Relaxed structures from a DFT study of B on C's site at the C core of the 90° Shockley partial in SiC (F-43m)

They can include metastable forms and reference structures, such as a clean host or a free molecule. Learned potentials proposed many of the starting structures, and made any amorphous part.

The defect in the dipole's cell (BC287Si288, charge -1), relaxed in r2SCAN:
576
Lattice="15.0888 -15.1411 0.0158 16.9147 15.1411 -0.0209 0 0 12.3218" pbc="T T T"
Si 17.455 -12.286 0.012
C 12.06 -10.404 0.011
Si 13.837 -9.775 0.011
C 8.443 -7.877 0.017
C 13.826 -7.878 0.007
Si 15.609 -7.253 0.006
C 15.645 -5.362 0.005
C 20.922 -5.388 0.005
Si 22.695 -4.79 0.022
Si 6.6 -4.693 0.012
Si 17.433 -4.734 0.002
C 22.739 -2.915 0.021
C 27.849 -2.932 0.006
C 6.524 -2.802 0.007
C 17.537 -2.846 0
Si 2.871 -2.195 0.013
Si 14.034 -2.197 0.002
C 2.615 -0.308 0.033
C 14.293 -0.314 0.003
Si 0.806 0.321 0.006
Si 6.049 0.361 0.018
C 16.278 2.21 -0.003
Si 18.082 2.841 -0.006
Si 29.043 2.837 -0.009
Si 12.824 2.898 -0.001
C 18.154 4.733 0
C 23.55 4.684 0.027
C 12.867 4.763 0.005
Si 25.354 5.331 0.006
Si 14.63 5.377 0.002
Si 19.952 5.353 0.005
C 9.34 7.238 -0.004
C 14.636 7.253 0.006
C 19.967 7.253 0.003
Si 11.104 7.852 0.017
Si 16.399 7.889 0
Si 21.756 7.888 0.007
C 11.081 9.71 0.044
C 16.362 9.774 -0.003
C 21.731 9.79 -0.003
Si 12.827 10.356 0.005
Si 18.125 10.41 -0.006
C 18.029 12.299 -0.013
Si 14.462 12.911 -0.016
Si 10.914 0.5 0.138
Si 23.552 2.752 0.062
Si 24.506 -2.32 0.166
C 24.943 -0.511 0.524
Si 8.813 0.505 1.165
B 26.475 -0.449 1.336
C 9.409 -2.73 1.449
C 13.048 -12.931 1.549
C 14.739 -10.404 1.55
C 20.03 -10.369 1.53
Si 16.505 -9.772 1.548
C 11.131 -7.881 1.548
C 16.492 -7.885 1.545
C 21.774 -7.888 1.537
Si 12.93 -7.252 1.548
Si 18.261 -7.252 1.544
Si 23.544 -7.298 1.549
C 18.291 -5.371 1.543
C 7.55 -5.294 1.548
C 12.967 -5.349 1.548
Si 20.066 -4.755 1.544
Si 9.367 -4.659 1.508
Si 14.772 -4.729 1.546
C 20.144 -2.873 1.54
C 14.878 -2.836 1.547
Si 11.338 -2.151 1.526
Si 16.697 -2.204 1.539
C 22.146 -0.383 1.499
C 16.935 -0.319 1.526
Si 18.763 0.309 1.498
Si 30.16 0.31 1.516
C 3.26 2.228 1.534
C 13.647 2.219 1.54
C 18.961 2.198 1.527
C 8.449 2.318 1.465
Si 15.426 2.849 1.54
Si 20.8 2.801 1.532
Si 4.981 2.902 1.517
Si 10.2 2.946 1.524
C 15.496 4.735 1.542
C 20.848 4.709 1.542
C 26.246 4.67 1.54
C 10.22 4.793 1.538
Si 6.696 5.399 1.507
Si 11.989 5.381 1.544
Si 17.276 5.368 1.54
C 17.29 7.259 1.541
C 22.668 7.253 1.549
Si 13.747 7.873 1.547
Si 19.071 7.891 1.541
C 13.713 9.745 1.55
C 19.04 9.787 1.537
Si 15.458 10.398 1.538
Si 20.819 10.431 1.536
C 15.368 12.281 1.527
Si 17.103 12.932 1.526
C 16.885 14.823 1.521
Si 14.808 -12.297 1.552
Si 11.132 -9.802 1.553
Si 7.545 -7.23 1.56
C 23.536 -5.457 1.556
Si 25.287 -4.841 1.621
C 3.824 -2.813 1.556
Si 21.92 -2.272 1.551
Si 26.964 -2.327 1.57
Si 5.608 -2.144 1.569
C 5.336 -0.257 1.614
C 11.756 -0.299 1.589
Si 3.478 0.343 1.565
Si 13.5 0.328 1.558
Si 26.281 2.714 1.556
Si 22.658 5.326 1.566
C 11.989 7.241 1.555
C 25.248 -3.015 1.705
C 24.387 2.106 1.65
Si 23.921 0.22 1.842
C 9.092 -0.276 2.893
Si 8.6 -2.103 3.021
C 29.282 -0.334 3.024
Si 21.337 0.267 3.02
Si 27.374 0.275 2.974
Si 7.578 2.946 3.014
C 7.58 4.8 3.042
C 15.714 -12.926 3.091
Si 17.462 -12.287 3.093
C 12.056 -10.412 3.09
C 17.396 -10.402 3.087
Si 13.835 -9.779 3.088
Si 19.149 -9.761 3.081
C 8.442 -7.88 3.097
C 13.826 -7.883 3.087
C 19.132 -7.889 3.082
Si 15.609 -7.255 3.085
Si 20.896 -7.275 3.079
Si 10.237 -7.229 3.084
C 15.646 -5.365 3.084
C 20.903 -5.419 3.084
C 10.257 -5.299 3.071
Si 22.671 -4.846 3.088
Si 12.081 -4.702 3.087
Si 17.432 -4.735 3.083
Si 6.651 -4.636 3.094
C 22.674 -3.021 3.087
C 27.853 -2.925 3.118
C 12.164 -2.804 3.096
C 17.533 -2.848 3.08
C 6.645 -2.668 3.092
Si 2.864 -2.197 3.09
Si 14.024 -2.191 3.09
Si 19.325 -2.224 3.077
C 2.623 -0.307 3.089
C 14.295 -0.308 3.111
C 19.539 -0.336 3.06
Si 0.818 0.322 3.072
Si 10.864 0.347 3.091
Si 16.104 0.323 3.085
C 11.015 2.236 3.059
C 16.285 2.211 3.077
C 21.658 2.157 3.096
C 27.254 2.195 3.091
C 5.822 2.351 3.068
Si 18.088 2.84 3.072
Si 29.03 2.824 3.069
Si 12.79 2.854 3.075
C 12.847 4.733 3.083
C 18.159 4.735 3.078
C 23.548 4.681 3.127
Si 25.355 5.328 3.086
Si 9.343 5.398 3.073
Si 14.619 5.363 3.082
Si 19.958 5.357 3.081
C 9.338 7.249 3.081
C 14.629 7.242 3.085
C 19.977 7.265 3.08
Si 11.107 7.847 3.101
Si 16.395 7.884 3.081
Si 21.772 7.905 3.085
C 11.09 9.694 3.127
C 16.359 9.77 3.078
C 21.762 9.83 3.076
Si 12.828 10.355 3.099
Si 18.121 10.408 3.075
C 18.024 12.296 3.066
Si 14.456 12.921 3.06
Si 6.013 0.501 3.216
Si 23.541 2.75 3.181
Si 24.362 -2.348 3.253
C 23.848 -0.514 3.722
Si 8.106 0.51 4.25
C 22.307 -0.503 4.403
C 8.438 2.32 4.549
C 13.042 -12.935 4.628
Si 14.807 -12.301 4.63
C 14.736 -10.407 4.63
C 20.03 -10.364 4.63
Si 11.15 -9.778 4.63
Si 16.504 -9.774 4.628
C 11.141 -7.868 4.624
C 16.489 -7.887 4.626
C 21.779 -7.881 4.62
Si 18.26 -7.255 4.622
Si 23.548 -7.282 4.636
Si 7.544 -7.23 4.637
Si 12.936 -7.247 4.625
C 18.288 -5.376 4.623
C 23.545 -5.429 4.643
C 7.549 -5.298 4.633
C 12.972 -5.35 4.622
Si 20.062 -4.766 4.621
Si 9.364 -4.662 4.623
Si 14.775 -4.729 4.624
C 20.136 -2.893 4.62
C 3.807 -2.831 4.624
C 14.884 -2.84 4.624
C 9.402 -2.733 4.619
Si 21.911 -2.329 4.608
Si 26.965 -2.264 4.633
Si 16.698 -2.204 4.621
Si 5.573 -2.144 4.629
C 26.75 -0.373 4.586
C 16.935 -0.319 4.621
Si 3.417 0.335 4.647
Si 13.436 0.34 4.647
Si 18.738 0.314 4.603
Si 30.15 0.308 4.571
C 3.254 2.229 4.623
C 13.636 2.221 4.62
C 18.948 2.205 4.616
Si 15.424 2.846 4.617
Si 20.778 2.819 4.619
Si 26.347 2.815 4.642
Si 4.978 2.909 4.62
Si 10.194 2.901 4.598
C 15.493 4.733 4.621
C 20.84 4.721 4.626
C 26.278 4.722 4.628
C 10.216 4.765 4.608
Si 22.65 5.339 4.647
Si 6.699 5.4 4.593
Si 11.984 5.37 4.625
Si 17.275 5.365 4.619
C 11.987 7.233 4.638
C 17.289 7.255 4.62
C 22.665 7.26 4.63
Si 13.748 7.865 4.629
Si 19.069 7.886 4.62
C 13.718 9.733 4.633
C 19.036 9.78 4.614
Si 15.46 10.397 4.618
Si 20.814 10.422 4.614
C 15.37 12.285 4.606
Si 17.107 12.933 4.604
C 16.892 14.825 4.589
Si 25.303 -4.822 4.679
C 25.28 -2.972 4.734
Si 11.295 -2.153 4.651
C 5.163 -0.282 4.682
C 11.574 -0.269 4.694
C 24.563 2.143 4.74
Si 24.999 0.253 4.947
C 7.825 -0.283 5.961
Si 21.514 0.258 6.041
Si 8.318 -2.137 6.093
C 19.63 -0.338 6.1
C 29.367 -0.337 6.134
Si 27.57 0.265 6.1
C 21.69 2.158 6.135
C 5.875 2.256 6.145
Si 7.588 2.934 6.102
C 7.58 4.789 6.127
Si 9.345 5.387 6.147
C 18.031 12.298 6.148
Si 14.469 12.909 6.147
C 15.711 -12.925 6.173
Si 17.458 -12.285 6.173
C 12.055 -10.411 6.173
C 17.396 -10.397 6.169
Si 13.837 -9.777 6.171
Si 19.148 -9.743 6.163
C 8.442 -7.875 6.179
C 13.824 -7.881 6.168
C 19.138 -7.87 6.163
Si 15.609 -7.254 6.167
Si 20.908 -7.254 6.161
Si 10.241 -7.238 6.165
C 15.645 -5.363 6.166
C 20.928 -5.382 6.165
C 10.271 -5.325 6.151
Si 22.703 -4.785 6.181
Si 6.6 -4.693 6.172
Si 12.09 -4.714 6.162
Si 17.433 -4.734 6.163
C 22.754 -2.902 6.182
C 27.846 -2.917 6.174
C 6.524 -2.802 6.167
C 12.194 -2.822 6.161
C 17.538 -2.845 6.161
Si 2.873 -2.195 6.173
Si 14.033 -2.197 6.163
Si 19.338 -2.221 6.151
C 2.618 -0.308 6.195
C 14.292 -0.314 6.164
Si 0.811 0.321 6.167
Si 16.092 0.323 6.152
Si 6.05 0.361 6.178
C 16.278 2.211 6.158
C 27.27 2.165 6.175
C 11.071 2.345 6.153
Si 18.081 2.842 6.154
Si 23.549 2.755 6.222
Si 29.044 2.83 6.158
Si 12.824 2.898 6.16
C 18.154 4.733 6.161
C 23.549 4.685 6.188
C 12.868 4.763 6.166
Si 25.352 5.336 6.167
Si 14.631 5.377 6.164
Si 19.951 5.355 6.165
C 9.341 7.24 6.157
C 14.637 7.252 6.168
C 19.967 7.254 6.163
Si 11.105 7.853 6.179
Si 16.4 7.888 6.162
Si 21.756 7.888 6.167
C 11.082 9.714 6.206
C 16.364 9.774 6.159
C 21.731 9.791 6.157
Si 12.828 10.357 6.168
Si 18.126 10.41 6.155
Si 24.526 -2.322 6.326
Si 10.914 0.501 6.299
C 25.053 -0.5 6.766
Si 8.813 0.505 7.327
C 26.588 -0.491 7.488
C 9.409 -2.73 7.61
C 22.164 -0.382 7.642
C 8.449 2.318 7.626
C 13.056 -12.932 7.71
Si 14.815 -12.295 7.713
C 14.74 -10.404 7.71
C 20.032 -10.367 7.691
Si 11.131 -9.802 7.714
Si 16.506 -9.771 7.709
C 11.13 -7.882 7.708
C 16.492 -7.884 7.706
C 21.777 -7.883 7.698
Si 12.93 -7.253 7.709
Si 18.263 -7.251 7.704
Si 23.548 -7.293 7.71
Si 7.544 -7.227 7.72
C 12.966 -5.35 7.708
C 18.293 -5.369 7.703
C 23.543 -5.447 7.718
C 7.549 -5.293 7.709
Si 20.069 -4.753 7.705
Si 9.367 -4.659 7.67
Si 14.772 -4.729 7.707
C 20.149 -2.87 7.698
C 3.825 -2.813 7.717
C 14.878 -2.836 7.708
Si 21.926 -2.272 7.711
Si 26.965 -2.326 7.721
Si 11.338 -2.15 7.687
Si 16.697 -2.204 7.699
Si 5.609 -2.143 7.73
C 16.934 -0.318 7.686
Si 3.481 0.344 7.725
Si 13.5 0.328 7.719
Si 18.762 0.31 7.657
Si 30.176 0.312 7.677
C 3.262 2.229 7.695
C 13.647 2.219 7.701
C 18.96 2.199 7.688
Si 26.271 2.73 7.715
Si 15.426 2.849 7.701
Si 20.798 2.803 7.693
Si 4.983 2.904 7.678
Si 10.2 2.947 7.685
C 15.496 4.735 7.703
C 20.847 4.71 7.703
C 26.243 4.673 7.701
C 10.22 4.794 7.698
Si 22.655 5.329 7.727
Si 6.698 5.402 7.668
Si 11.99 5.381 7.705
Si 17.276 5.368 7.702
C 11.989 7.243 7.716
C 17.291 7.258 7.702
C 22.667 7.255 7.71
Si 13.748 7.874 7.709
Si 19.071 7.891 7.702
C 13.714 9.748 7.712
C 19.041 9.787 7.698
Si 15.461 10.396 7.699
Si 20.82 10.431 7.697
C 15.371 12.28 7.688
Si 17.108 12.931 7.687
C 16.892 14.822 7.682
Si 25.294 -4.837 7.784
C 5.338 -0.256 7.775
C 11.756 -0.299 7.75
C 24.383 2.11 7.813
C 25.263 -2.997 7.872
Si 23.915 0.23 8.023
C 9.092 -0.276 9.054
Si 27.396 0.266 9.127
C 17.397 -10.401 9.248
Si 13.834 -9.782 9.25
Si 19.15 -9.76 9.242
C 13.824 -7.885 9.247
C 19.133 -7.888 9.243
Si 15.608 -7.256 9.246
Si 20.897 -7.274 9.24
Si 10.236 -7.228 9.245
C 15.646 -5.365 9.245
C 20.904 -5.418 9.244
C 10.257 -5.299 9.232
Si 12.081 -4.703 9.248
Si 17.432 -4.735 9.243
C 22.676 -3.021 9.246
C 17.534 -2.848 9.24
Si 19.326 -2.224 9.236
Si 8.6 -2.103 9.183
C 2.627 -0.307 9.248
C 19.544 -0.336 9.215
C 29.281 -0.334 9.173
Si 0.825 0.323 9.233
Si 16.104 0.323 9.246
Si 21.342 0.266 9.177
C 11.015 2.237 9.22
C 16.285 2.211 9.238
C 27.245 2.169 9.224
C 5.823 2.351 9.23
Si 18.088 2.84 9.234
Si 29.032 2.819 9.224
Si 7.578 2.947 9.175
Si 12.79 2.854 9.236
C 12.847 4.734 9.243
C 18.16 4.734 9.239
C 7.58 4.801 9.203
Si 25.352 5.333 9.248
Si 9.343 5.4 9.234
Si 14.619 5.362 9.242
Si 19.958 5.357 9.243
C 14.63 7.241 9.245
C 9.339 7.251 9.242
C 19.977 7.264 9.241
Si 16.396 7.883 9.242
Si 21.772 7.906 9.246
C 16.36 9.769 9.239
C 21.762 9.83 9.237
Si 18.123 10.407 9.236
C 18.027 12.295 9.227
Si 14.461 12.919 9.221
C 15.718 -12.925 9.251
Si 17.465 -12.286 9.254
C 12.051 -10.418 9.251
C 8.441 -7.877 9.257
Si 22.671 -4.845 9.252
Si 6.651 -4.635 9.255
C 27.846 -2.902 9.269
C 12.164 -2.804 9.257
C 6.646 -2.667 9.254
Si 2.866 -2.198 9.251
Si 14.024 -2.191 9.251
C 14.296 -0.308 9.272
Si 10.864 0.347 9.252
C 21.659 2.156 9.255
Si 23.538 2.757 9.345
C 23.546 4.685 9.287
Si 11.108 7.849 9.262
C 11.09 9.699 9.289
Si 12.826 10.362 9.258
Si 24.359 -2.345 9.423
Si 6.013 0.501 9.377
C 23.84 -0.509 9.862
Si 8.105 0.51 10.412
C 22.303 -0.506 10.56
C 26.728 -0.372 10.697
Si 30.154 0.31 10.734
C 8.438 2.32 10.71
C 16.895 14.825 10.743
C 13.042 -12.934 10.783
Si 14.808 -12.3 10.789
C 14.736 -10.407 10.79
C 20.03 -10.365 10.791
Si 11.149 -9.779 10.792
Si 16.504 -9.774 10.788
C 11.14 -7.868 10.784
C 16.489 -7.887 10.787
C 21.778 -7.882 10.781
Si 18.259 -7.255 10.783
Si 23.548 -7.283 10.798
Si 7.544 -7.23 10.799
Si 12.936 -7.247 10.787
C 18.286 -5.377 10.784
C 23.543 -5.431 10.804
C 7.549 -5.298 10.794
C 12.972 -5.35 10.783
Si 20.061 -4.768 10.783
Si 25.3 -4.821 10.844
Si 9.364 -4.662 10.784
Si 14.776 -4.729 10.785
C 20.133 -2.895 10.779
C 3.807 -2.831 10.786
C 14.885 -2.84 10.784
C 9.402 -2.733 10.78
Si 21.908 -2.333 10.771
Si 26.956 -2.26 10.807
Si 11.295 -2.153 10.812
Si 16.699 -2.205 10.781
Si 5.573 -2.144 10.79
C 5.163 -0.282 10.844
C 16.937 -0.319 10.781
Si 3.417 0.335 10.809
Si 13.436 0.34 10.808
Si 18.743 0.313 10.763
C 3.254 2.229 10.784
C 13.636 2.221 10.781
C 18.949 2.204 10.777
Si 15.424 2.846 10.778
Si 20.779 2.816 10.781
Si 26.342 2.813 10.796
Si 4.978 2.909 10.781
Si 10.194 2.901 10.758
C 15.493 4.733 10.782
C 20.84 4.72 10.788
C 26.277 4.721 10.78
C 10.216 4.765 10.769
Si 22.65 5.34 10.81
Si 6.699 5.4 10.754
Si 11.984 5.37 10.786
Si 17.275 5.365 10.78
C 11.987 7.233 10.798
C 17.289 7.255 10.781
C 22.664 7.261 10.791
Si 13.748 7.866 10.787
Si 19.07 7.886 10.781
C 13.717 9.735 10.787
C 19.037 9.78 10.776
Si 15.459 10.398 10.778
Si 20.814 10.422 10.776
C 15.37 12.286 10.764
Si 17.107 12.933 10.764
C 25.273 -2.973 10.898
C 11.575 -0.269 10.855
C 24.558 2.145 10.894
Si 24.971 0.248 11.1
C 7.825 -0.284 12.122
Si 21.517 0.255 12.212
Si 27.567 0.279 12.248
C 15.708 -12.926 12.333
C 17.395 -10.398 12.33
Si 19.147 -9.745 12.324
C 19.135 -7.872 12.324
Si 20.905 -7.257 12.322
Si 10.241 -7.238 12.326
C 10.272 -5.325 12.312
Si 12.09 -4.714 12.323
C 12.195 -2.822 12.322
Si 19.337 -2.222 12.313
Si 8.318 -2.137 12.254
C 19.63 -0.34 12.261
C 29.375 -0.335 12.279
Si 16.093 0.322 12.312
C 21.692 2.156 12.297
C 27.278 2.193 12.311
C 5.874 2.255 12.306
C 11.071 2.345 12.314
Si 7.587 2.933 12.263
C 7.579 4.788 12.288
Si 9.344 5.386 12.308
